a (001)-oriented YNbO4 surface (space group P2/c) (7.9 Å film) was studied in PBE0@PBE, where its electron affinity equals 2.4 eV.